Computed values

SiCl2I2(ads) on Mo5Si3(110) with Si termination; detailed balance with unit sticking on r2SCAN+rVV10//rev-vdW-DF2 (remark: the same calculation in rev-vdW-DF2 missed its lab check on binding energies); log10 of the desorption rate constant in s⁻¹ at 200 °C 9.6; log10 of the desorption rate constant in s⁻¹ at 300 °C 10.8; log10 of the desorption rate constant in s⁻¹ at 400 °C 11.6
CH3 adsorbed on Al-terminated D023-ZrAl3(110); detailed balance with unit sticking on r2SCAN+rVV10//rev-vdW-DF2 (remark: the same calculation in rev-vdW-DF2 missed its lab check on binding energies); log10 of the desorption rate constant in s⁻¹ at 200 °C -5.0; log10 of the desorption rate constant in s⁻¹ at 300 °C -1.5; log10 of the desorption rate constant in s⁻¹ at 400 °C 1.0
MoH2Cp2 adsorbed on Mo(111); detailed balance with unit sticking on RPBE//rev-vdW-DF2 (remark: the same calculation in rev-vdW-DF2 missed its lab check on binding energies; an adsorbate's ring lies on the surface, and has nearly left its metal; some starts fell apart, so it may be short-lived); log10 of the desorption rate constant in s⁻¹ at 200 °C -13.1; log10 of the desorption rate constant in s⁻¹ at 300 °C -7.7; log10 of the desorption rate constant in s⁻¹ at 400 °C -4.0
CH3C(CH2)CH3 adsorbed on Al/Cu-terminated η2-CuAl(001) (axes b < c < a); detailed balance with unit sticking on optB88-vdW//rev-vdW-DF2 (remark: the same calculation in rev-vdW-DF2 missed its lab check on binding energies); log10 of the desorption rate constant in s⁻¹ at 200 °C 4.6; log10 of the desorption rate constant in s⁻¹ at 300 °C 6.9; log10 of the desorption rate constant in s⁻¹ at 400 °C 8.4
SiBr2I2 adsorbed on Si-terminated ZrSi2(021) (axes c < a < b); detailed balance with unit sticking on r2SCAN+rVV10//rev-vdW-DF2 (remark: the same calculation in rev-vdW-DF2 missed its lab check on binding energies; some starts fell apart, so it may be short-lived); log10 of the desorption rate constant in s⁻¹ at 200 °C 9.9; log10 of the desorption rate constant in s⁻¹ at 300 °C 11.1; log10 of the desorption rate constant in s⁻¹ at 400 °C 11.9
AlH(N(CH3)2)2 adsorbed on Al/Ru-terminated RuAl(110); detailed balance with unit sticking on RPBE//rev-vdW-DF2 (remark: the same calculation in rev-vdW-DF2 missed its lab check on binding energies); log10 of the desorption rate constant in s⁻¹ at 200 °C 0.6; log10 of the desorption rate constant in s⁻¹ at 300 °C 3.9; log10 of the desorption rate constant in s⁻¹ at 400 °C 6.2
C2H4 adsorbed on the Ir(100) surface; detailed balance with unit sticking on RPBE//rev-vdW-DF2 (remark: the same calculation in rev-vdW-DF2 missed its lab check on binding energies); log10 of the desorption rate constant in s⁻¹ at 200 °C 7.4; log10 of the desorption rate constant in s⁻¹ at 300 °C 9.0; log10 of the desorption rate constant in s⁻¹ at 400 °C 10.1
SiCl2F2 adsorbed on the Co/Si-terminated CoSi2(110) surface; detailed balance with unit sticking on r2SCAN+rVV10//rev-vdW-DF2 (remark: the same calculation in rev-vdW-DF2 missed its lab check on binding energies); log10 of the desorption rate constant in s⁻¹ at 200 °C 12.1; log10 of the desorption rate constant in s⁻¹ at 300 °C 12.7; log10 of the desorption rate constant in s⁻¹ at 400 °C 13.1
SiCl3I adsorbed on Mo/Si-terminated tetragonal MoSi2(110); detailed balance with unit sticking on r2SCAN+rVV10//rev-vdW-DF2 (remark: the same calculation in rev-vdW-DF2 missed its lab check on binding energies); log10 of the desorption rate constant in s⁻¹ at 200 °C -5.3; log10 of the desorption rate constant in s⁻¹ at 300 °C -1.6; log10 of the desorption rate constant in s⁻¹ at 400 °C 1.1
adsorbed SiCl3CH3 on Ni–Si-terminated NiSi(010) (lattice constants ordered b < a < c); detailed balance with unit sticking on r2SCAN+rVV10//rev-vdW-DF2 (remark: the same calculation in rev-vdW-DF2 missed its lab check on binding energies); log10 of the desorption rate constant in s⁻¹ at 200 °C 11.4; log10 of the desorption rate constant in s⁻¹ at 300 °C 12.1; log10 of the desorption rate constant in s⁻¹ at 400 °C 12.6
CH2CHCCH adsorbed on Si/Ti-terminated C54-TiSi2(131) (axes a < b < c); detailed balance with unit sticking on RPBE//rev-vdW-DF2 (remark: the same calculation in rev-vdW-DF2 missed its lab check on binding energies); log10 of the desorption rate constant in s⁻¹ at 200 °C -4.5; log10 of the desorption rate constant in s⁻¹ at 300 °C -0.4; log10 of the desorption rate constant in s⁻¹ at 400 °C 2.4
AlCl2I adsorbed on Al/Cu-terminated θ-CuAl2(101); detailed balance with unit sticking on rev-vdW-DF2 (remark: this method missed its lab check on binding energies); log10 of the desorption rate constant in s⁻¹ at 200 °C -0.6; log10 of the desorption rate constant in s⁻¹ at 300 °C 2.4; log10 of the desorption rate constant in s⁻¹ at 400 °C 4.4
Al(CH3CH(CH2)CH3)2(iPr-amd) adsorbed on Al-terminated NiAl(100), iPr-amd: N,N'-diisopropylacetamidinate; detailed balance with unit sticking on optB88-vdW//rev-vdW-DF2 (remark: the same calculation in rev-vdW-DF2 missed its lab check on binding energies); log10 of the desorption rate constant in s⁻¹ at 200 °C -1.0; log10 of the desorption rate constant in s⁻¹ at 300 °C 3.1; log10 of the desorption rate constant in s⁻¹ at 400 °C 6.0
C2H4 adsorbed on the Si-terminated HfSi(210) surface (b < c < a); detailed balance with unit sticking on RPBE//rev-vdW-DF2 (remark: the same calculation in rev-vdW-DF2 missed its lab check on binding energies); log10 of the desorption rate constant in s⁻¹ at 200 °C 13.2; log10 of the desorption rate constant in s⁻¹ at 300 °C 13.5; log10 of the desorption rate constant in s⁻¹ at 400 °C 13.7
Al(CH2CHCH2)(CH3CH(CH2)CH3)2 adsorbed on the Al-terminated (10-11) surface of Ni2Al3; detailed balance with unit sticking on r2SCAN+rVV10//rev-vdW-DF2 (remark: the same calculation in rev-vdW-DF2 missed its lab check on binding energies; some starts fell apart, so it may be short-lived); log10 of the desorption rate constant in s⁻¹ at 200 °C -7.5; log10 of the desorption rate constant in s⁻¹ at 300 °C -2.8; log10 of the desorption rate constant in s⁻¹ at 400 °C 0.5
BHCl2 adsorbed on the Rh(100) surface; detailed balance with unit sticking on optB88-vdW//rev-vdW-DF2 (remark: the same calculation in rev-vdW-DF2 missed its lab check on binding energies); log10 of the desorption rate constant in s⁻¹ at 200 °C -3.1; log10 of the desorption rate constant in s⁻¹ at 300 °C 0.3; log10 of the desorption rate constant in s⁻¹ at 400 °C 2.6
SiCl3N(CH3)2 adsorbed on Si/Ti-terminated Ti5Si3(0001); detailed balance with unit sticking on r2SCAN+rVV10//rev-vdW-DF2 (remark: the same calculation in rev-vdW-DF2 missed its lab check on binding energies; run without spin, with rev-vdW-DF2's change with spin added; the program warned about an electronic state; some starts fell apart, so it may be short-lived); log10 of the desorption rate constant in s⁻¹ at 200 °C 7.3; log10 of the desorption rate constant in s⁻¹ at 300 °C 9.2; log10 of the desorption rate constant in s⁻¹ at 400 °C 10.6
Al(CH3CH(CH2)CH3)2(Me-amd) adsorbed on Al/Ir-terminated IrAl(110), Me-amd: N,N'-dimethylacetamidinate; detailed balance with unit sticking on r2SCAN+rVV10//rev-vdW-DF2 (remark: the same calculation in rev-vdW-DF2 missed its lab check on binding energies); log10 of the desorption rate constant in s⁻¹ at 300 °C -1.8; log10 of the desorption rate constant in s⁻¹ at 400 °C 1.6
C2H4 adsorbed on the Hf/N-terminated HfN(100) surface; detailed balance with unit sticking on RPBE//rev-vdW-DF2 (remark: the same calculation in rev-vdW-DF2 missed its lab check on binding energies); log10 of the desorption rate constant in s⁻¹ at 200 °C 10.7; log10 of the desorption rate constant in s⁻¹ at 300 °C 11.6; log10 of the desorption rate constant in s⁻¹ at 400 °C 12.3
Al(C2H5)2Cl adsorbed on the Al/Rh-terminated RhAl(110) surface; detailed balance with unit sticking on optB88-vdW//rev-vdW-DF2 (remark: the same calculation in rev-vdW-DF2 missed its lab check on binding energies); log10 of the desorption rate constant in s⁻¹ at 200 °C 0.2
adsorbed CH3CHCH2 on Sc–Si-terminated ScSi(010) (lattice constants ordered c < a < b); detailed balance with unit sticking on optB88-vdW//rev-vdW-DF2 (remark: the same calculation in rev-vdW-DF2 missed its lab check on binding energies); log10 of the desorption rate constant in s⁻¹ at 200 °C 7.9; log10 of the desorption rate constant in s⁻¹ at 300 °C 9.5; log10 of the desorption rate constant in s⁻¹ at 400 °C 10.6
CF4 adsorbed on the Pt(111) surface; detailed balance with unit sticking on rev-vdW-DF2 (remark: this method missed its lab check on binding energies); log10 of the desorption rate constant in s⁻¹ at 200 °C 13.3; log10 of the desorption rate constant in s⁻¹ at 300 °C 13.4; log10 of the desorption rate constant in s⁻¹ at 400 °C 13.5
W((CH3)3CN)2(N(CH3)2)2 adsorbed on Si-terminated tetragonal WSi2(112); detailed balance with unit sticking on r2SCAN+rVV10//rev-vdW-DF2 (remark: the same calculation in rev-vdW-DF2 missed its lab check on binding energies); log10 of the desorption rate constant in s⁻¹ at 200 °C -14.0; log10 of the desorption rate constant in s⁻¹ at 300 °C -7.5; log10 of the desorption rate constant in s⁻¹ at 400 °C -3.0